[SevenNet-l3i5 (machine-learned potential)] AgSbTeSe (I-4m2): highest Γ-point phonon frequency of the simulation cell = 132.7 cm-1